DFT results

Mn + Bi system (two neutral atoms in free space), most stable electronic state found within the spin-unrestricted approach by scalar-relativistic CCSD(T) (remark: unlike r2SCAN's) -> net number of unpaired electrons at 0.7 Å 0.00, net number of unpaired electrons at 1.8 Å 2
RhAl (Pm-3m), free-standing 1.89 nm thick (110) film, 9 atomic layers, 300 K, current along [1-10] by RPBE on rescaled r2SCAN geometries (remark: not checked against measurements) -> width-normalised Sharvin conductance GSh/W 8.36 G₀/nm, Sharvin conductance per unit cross section GSh/A 0.337 ×10¹⁵ S/m², ballistic conductance per unit area relative to bulk 0.804, electrical conductivity normalized to the bulk value for the same constant relaxation time 0.701
Si0.5Ge0.5(100)-(2×1) with the dangling bond of every dimer atom saturated by one H, N atom (in C5H9N2, which has no bond to the surface; bonded to 3 C; one of 2 alike) of reacted 1,3-dimethylimidazol-2-ylidene (turned into C5H9N2 (with H from the slab, with no bond to the surface)), surface coverage 0.82 nm⁻² by r2SCAN+rVV10 (remark: one random arrangement of the alloy; other products may be lower) -> shortest N-C bond distance 1.38 Å, largest bond length d(N–C) 1.44 Å, z − z(top heavy atom of the adsorbate-free surface) 2.8 Å
O vacancy near the interface of SiO2-on-Si(001) (structure model 2), z = 0.2 Å into a-SiO2 (z = 0 at interface 1), bonding neighbors: 2 Si by HISS (remark: one site in one model; one charge is only metastable; not converged with the cell's size; the same calculation in HSE06 missed its lab check) -> thermodynamic charge-state transition energy (+2/+1) from the top of the silicon valence band -0.15 eV, thermodynamic charge-state transition energy (+2/0) from the top of the silicon valence band -1.00 eV
H at the Σ3(112)[1-10] symmetric tilt GB in fcc Cu, interstitially segregated, 1.6 solute atoms per square nanometre by PBEsol + Landauer transport (remark: the same calculation in r2SCAN missed its lab check on pure metals' clean boundaries; may not be converged) -> excess specific resistance relative to the clean boundary 0.039 fΩ m², resistance-area product 0.143 fΩ m², ⟨R⟩, average electron reflection probability 13.9 %, ballistic Landauer conductance per unit area 0.9714 ×10¹⁵ S/m²
cubic Ta (Im-3m, No. 229), Ag_Ta defect by RPBE + defect scattering theory -> dilute-limit defect resistivity per at.% 4.17 μΩ cm per at.%
amorphous HfO2 with 6.7 OH per 100 Å² of surface, reaction O-H* + AsH3 → O-AsH2* + H2, cell footprint 1.19 nm² by r2SCAN+rVV10 (remark: one patch of a glass that a learned potential made) -> H-H separation at the saddle point (bond formed in the reaction) 1.63 Å, dTS(As–O) of the bond formed in the reaction 1.96 Å, O–H separation at the saddle point for the bond that breaks 0.99 Å, As–H separation at the saddle point for the bond that breaks 1.98 Å, lower limit on the imaginary-mode wavenumber at the TS 290 cm⁻¹
a-InGaZnO (In:Ga:Zn = 1:1:2), O atom (neighbours Ga at 1.84 Å (which has 4 O), Zn at 1.94 Å (4 O), In at 2.06 Å (5 O); 2.62 Å from the defect) at an O vacancy (charge +1; the missing O was bonded to 1 In, 1 Ga and 2 Zn; nearest metals Zn at 2.2 Å, Ga at 2.3 Å, In at 2.5 Å, Zn at 2.7 Å and Zn at 2.9 Å) by HSE06 on r2SCAN geometries (remark: a learned potential made the glass; this form is never the stable one in HSE06) -> local s spin magnetization inside the PAW sphere 0.008 electrons, np↑ − np↓ within the atomic PAW sphere 0.042 electrons
dissociation of adsorbed CH2C(CH2)CH2O into adsorbed trimethylenemethane and O on Ru(0001), tmm: trimethylenemethane by harmonic transition-state theory on rev-vdW-DF2 (remark: this method missed its lab check on barriers) -> log10 kf(200 °C) in s⁻¹ 6.5, log10 kf(300 °C) in s⁻¹ 7.7, log10 kf(400 °C) in s⁻¹ 8.6, log10 of the reverse rate coefficient in s⁻¹ per surface site at 300 °C, for unit coverages of the reacting species -2.7
a-InGaZnO4 (cooling rate 3 K/ps), O atom (bonded to 2 In, 1 Ga and 1 Zn at 2.01 to 2.26 Å), undefected host, quenched structure no. 3 by HSE06 on r2SCAN geometries (remark: such values missed their lab check; a learned potential made the glass) -> ¹⁷O NMR quadrupolar coupling parameter C_Q -2.33 MHz
CH2CH adsorbed on C-precovered Rh(111) with 4.0 C atoms per nm², 1.01 nm² of surface per periodic cell by rev-vdW-DF2 -> minimum bond length from adsorbed-species carbon to surface rhodium 2.06 Å, C–H bond distance in the adsorbate 1.10 Å, C–C bond length in the adsorbate 1.46 Å
gas-phase ion-pair formation e⁻ + GeCl2(OtBu) → GeCl(OtBu)⁺ + Cl⁻ + e⁻ by B2GP-PLYP-D3(BJ)//ωB97X-D3(BJ) (remark: not checked against measurements) -> thermochemical threshold at 0 K 7.53 eV